DFT results

With RPBE, we obtain for the jump of one matrix molybdenum atom into an adjacent vacant molybdenum site in Mo5Si3 (space group I4/mcm) (Mo(4b) → Mo(4b) jump between equivalent sites, d = 2.45 Å, fractional displacement (0, 0, -0.5)) (remark: not checked against measurements) a forward hop barrier of 1.94 eV.

With RPBE, we obtain for the impurity-diffusion jump of one antimony atom into a neighboring molybdenum vacancy in Mo (space group Im-3m) (jump vector (0.5, 0.5, 0.5) in fractional coordinates, jump length 2.73 Å) (remark: not checked against measurements) a forward hop barrier of 0.50 eV.

Calculations on the jump of one matrix aluminum atom into an adjacent vacant aluminum site in Al3Zr (space group Pm-3m) (jump vector (0.5, 0.5, 0) in fractional coordinates, jump length 2.89 Å) with DFT-PBEsol (remark: not checked against measurements) yield a forward hop barrier of 0.94 eV.

Calculations on the impurity-diffusion jump of one molybdenum atom into a neighboring niobium vacancy in Nb (space group Im-3m) (jump vector (0.5, 0.5, 0.5) in fractional coordinates, jump length 2.86 Å) with DFT-PBEsol (remark: not checked against measurements) yield a forward hop barrier of 0.95 eV.

Calculations on the impurity-diffusion jump of one zinc atom into a neighboring ruthenium vacancy in Ru (space group P63/mmc) (jump vector (1, 1, 0) in fractional coordinates, jump length 2.7 Å) with DFT-PBEsol (remark: not checked against measurements) yield a forward hop barrier of 0.92 eV.

Calculations on the jump of one matrix silicon atom into an adjacent vacant silicon site in LaSi2 (space group I41/amd) (jump vector (0, 0, -0.17) in fractional coordinates, jump length 2.34 Å) with DFT-PBEsol (remark: not checked against measurements) yield a forward hop barrier of 0.32 eV.

With DFT-r2SCAN, we obtain for the jump of one host Si atom into a neighboring Si vacancy in Ti5Si3 (space group P63/mcm) (3.02 Å jump with fractional vector -0.22, 0, 0.5) (remark: not checked against measurements; not relaxed in its magnetic state) a forward hop barrier of 2.31 eV.

Calculations on the jump of one matrix zirconium atom into an adjacent vacant zirconium site in ZrAl (space group Cmcm) (jump vector (0, 0.32, 0.5) in fractional coordinates, jump length 4.08 Å) with DFT-PBEsol (remark: not checked against measurements) yield a forward hop barrier of 3.53 eV.

Calculations on the jump of one matrix aluminum atom into an adjacent vacant aluminum site in Al3V (space group I4/mmm) (initial site Al 2b, final site Al 4d, hop distance 2.78 Å, jump vector [-0.5, 0, -0.25] in crystal coordinates, Strukturbericht D0_22) with RPBE (remark: not checked against measurements) yield a forward hop barrier of 0.84 eV and a reverse migration barrier of 1.08 eV.

With DFT-r2SCAN, we obtain for the jump of one matrix aluminum atom into an adjacent vacant aluminum site in Ni2Al3 (space group P-3m1) (2.73 Å hop from the Al 2d site to a symmetry-equivalent site, Δr = (0.33, 0.67, -0.3) in fractional coordinates) (remark: not checked against measurements) a forward hop barrier of 0.66 eV.

With DFT-r2SCAN, we obtain for the impurity-diffusion jump of one zinc atom into a neighboring rhodium vacancy in Rh (space group Fm-3m) (jump vector (0, 0.5, 0.5) in fractional coordinates, jump length 2.69 Å) (remark: not checked against measurements) a forward hop barrier of 0.65 eV.

With DFT-r2SCAN, we obtain for the jump of one matrix silver atom into an adjacent vacant silver site in Ag (space group Fm-3m) (jump vector (0, 0.5, 0.5) in fractional coordinates, jump length 2.9 Å) (remark: not checked against measurements) a forward hop barrier of 0.60 eV.

Calculations on the jump of one host Ir atom into a neighboring Ir vacancy in Ir (space group Fm-3m) (2.72 Å jump with fractional vector 0, 0.5, 0.5) with DFT-r2SCAN (remark: not checked against measurements) yield a forward hop barrier of 2.67 eV.

Calculations on the impurity-diffusion jump of one chromium atom into a neighboring gold vacancy in Au (space group Fm-3m) (jump vector (0, 0.5, 0.5) in fractional coordinates, jump length 2.92 Å) with DFT-r2SCAN (remark: not checked against measurements) yield a forward hop barrier of 0.69 eV.

Calculations on the impurity-diffusion jump of one rhodium atom into a neighboring copper vacancy in Cu (space group Fm-3m) (jump vector (0, 0.5, 0.5) in fractional coordinates, jump length 2.53 Å) with RPBE (remark: not checked against measurements) yield a forward hop barrier of 1.01 eV.

Calculations on the jump of one matrix tungsten atom into an adjacent vacant tungsten site in W5Si3 (space group I4/mcm) (16k-to-4b jump of 3.02 Å on the W sublattice, fractional displacement (0.08, 0.28, -0.25)) with DFT-r2SCAN (remark: not checked against measurements) yield a forward hop barrier of 3.95 eV and a reverse migration barrier of 3.19 eV.

With DFT-PBEsol, we obtain for the impurity-diffusion jump of one vanadium atom into a neighboring aluminum vacancy in Al (space group Fm-3m) (jump vector (0, 0.5, 0.5) in fractional coordinates, jump length 2.83 Å) (remark: not checked against measurements; sensitive to the k-points; not relaxed in its magnetic state) a forward hop barrier of 1.52 eV.

With DFT-PBEsol, we obtain for the jump of one host Hf atom into a neighboring Hf vacancy in HfSi2 (space group Cmcm) (3.64 Å jump with fractional vector 0, 0, -1) (remark: not checked against measurements; another atom leaves its site on the way) a forward hop barrier of 5.72 eV.

With DFT-r2SCAN, we obtain for the impurity-diffusion jump of one tantalum atom into a neighboring tungsten vacancy in W (space group Im-3m) (jump vector (0.5, 0.5, 0.5) in fractional coordinates, jump length 2.74 Å) (remark: not checked against measurements) a forward hop barrier of 1.73 eV.

Calculations on the jump of one host Pd atom into a neighboring Pd vacancy in PdSi (space group Pnma) (2.88 Å jump with fractional vector -0.5, 0, 0.12) with RPBE (remark: not checked against measurements) yield a forward hop barrier of 2.02 eV.

With RPBE, we obtain for the jump of one matrix aluminum atom into an adjacent vacant aluminum site in CuAl (space group C2/m) (Al(2d) → Al(4i), d = 2.87 Å, Δr = (0.16, -0.5, -0.04) in fractional coordinates, final site with shortest bond to Cu of 2.43 Å, monoclinic angle β = 125°) (remark: not checked against measurements) a forward hop barrier of 0.27 eV and a reverse migration barrier of 0.65 eV.

Calculations on the jump of one matrix silicon atom into an adjacent vacant silicon site in PtSi (space group Pnma) (jump vector (0.14, -0.5, -0.5) in fractional coordinates, jump length 3.56 Å) with RPBE (remark: not checked against measurements; the crystal distorts easily, so it may depend on the cell) yield a forward hop barrier of 1.33 eV.

Calculations on the jump of one host Cu atom into a neighboring Cu vacancy in Cu3Al (space group Pmmn) (2.57 Å jump with fractional vector -0.5, -0.25, 0.17, from the 2b Cu site to the 4e Cu site, with the a axis shorter than b) with DFT-PBEsol (remark: not checked against measurements) yield a forward hop barrier of 0.86 eV and a reverse migration barrier of 0.90 eV.

With DFT-r2SCAN, we obtain for the jump of one matrix rhodium atom into an adjacent vacant rhodium site in Rh2Si (space group Pnma) (migration path of length 2.81 Å and fractional vector [0.32, -0.5, 0.14] within one Rh sublattice, Wyckoff position 4c, closest neighbor Si at 2.39 Å) (remark: not checked against measurements) a forward hop barrier of 2.00 eV.

With RPBE, we obtain for the jump of one host Al atom into a neighboring Al vacancy in Al5Mo (space group R-3c) (2.83 Å jump with fractional vector -0.33, -0.67, 0, from the 12c Al site to an equivalent one) (remark: not checked against measurements) a forward hop barrier of 0.39 eV.

Calculations on the jump of one matrix aluminum atom into an adjacent vacant aluminum site in CuAl2 (space group I4/mcm) (jump vector (0.18, -0.5, 0) in fractional coordinates, jump length 3.19 Å) with DFT-PBEsol (remark: not checked against measurements) yield a forward hop barrier of 1.07 eV.

Calculations on the jump of one matrix aluminum atom into an adjacent vacant aluminum site in Pd2Al3 (space group P-3m1) (initial site Al 1a, final site Al 2d, hop distance 3.05 Å, jump vector [0.33, 0.67, -0.35] in crystal coordinates) with RPBE (remark: not checked against measurements) yield a forward hop barrier of 0.61 eV and a reverse migration barrier of 0.97 eV.

With DFT-r2SCAN, we obtain for the jump of one matrix nickel atom into an adjacent vacant nickel site in Ni5Al3 (space group Cmmm) (2.6 Å hop from Ni 2a to Ni 4h, jump vector (0.28, 0, 0.5) in fractional coordinates, a < b) (remark: not checked against measurements) a forward hop barrier of 1.93 eV and a reverse migration barrier of 1.56 eV.

Calculations on the impurity-diffusion jump of one gallium atom into a neighboring tantalum vacancy in Ta (space group Im-3m) (jump vector (0.5, 0.5, 0.5) in fractional coordinates, jump length 2.86 Å) with RPBE (remark: not checked against measurements) yield a forward hop barrier of 0.43 eV.

Calculations on the jump of one host Rh atom into a neighboring Rh vacancy in RhAl (space group Pm-3m) (2.98 Å jump with fractional vector 1, 0, 0) with DFT-PBEsol (remark: not checked against measurements) yield a forward hop barrier of 3.51 eV.

Calculations on the jump of one matrix aluminum atom into an adjacent vacant aluminum site in Al6Re (space group Cmcm) (2.51 Å hop between equivalent Al(8f) sites, fractional vector (0, -0.26, -0.2)) with DFT-PBEsol (remark: not checked against measurements) yield a forward hop barrier of 0.57 eV.

With DFT-r2SCAN, we obtain for the jump of one matrix silicon atom into an adjacent vacant silicon site in TiSi2 (space group Cmcm) (Si(4c) → Si(4c), d = 3.13 Å, jump vector (0.5, -0.19, 0) in units of a, b, c, shortest Si-Si distance 2.38 Å at the initial site and 2.51 Å at the final site, Si being the nearest neighbor at both) (remark: not checked against measurements) a forward hop barrier of 1.47 eV and a reverse migration barrier of 1.78 eV.